Calculated properties

Nb3Ir (Pm-3n), Lu substituting for Ir, 25% Lu
functional: WC+SOC
density of states within about 0.4 eV of the Fermi level: 0.916 states/eV per atom

Ti3Ni4 (R-3), Hf substituting for Ti, 1 in 12
functional: HSEsol
density of states within about 0.4 eV of the Fermi level: 0.483 states/eV per atom